Computed values

Crystal; Symmetry; System; Theory; Calculated Eg [eV]
monoclinic TiTa2W; C2; -; DFT-LDA; 0.00
tetragonal ordered Sr0.8Ba0.2O; I4/mmm; -; DFT (PBEsol); 2.06
antiperovskite Sr3SnO; Pm-3m; -0.8% uniaxial strain along [001]; optPBE-vdW; 0.00
orthorhombic NbTi3C4; Cmmm; -; hybrid DFT (HSE06); 0.00
rhombohedral strontium hexafluoroplumbate (SrPbF6); R-3; -; MN12-SX; 5.17
orthorhombic ordered BeSe0.75S0.25; Amm2; -; DFT-LDA; 3.86
tetragonal Fr2NbSeCl5; I4mm; -1.5% uniaxial strain along [001]; hybrid DFT (HSE06); 2.65
monoclinic PbSnSTe; P21/m; -; SOGGA11; 0.00